Computed values

ordered In0.5Ga0.5P0.5Sb0.5 in Pmm2, #25 was studied in PBE (remark: doubtful: it includes the strain energy of another functional's geometry), where its mixing enthalpy with respect to P-4m2 In2PSb and P-4m2 Ga2PSb equals 15.00 meV/atom.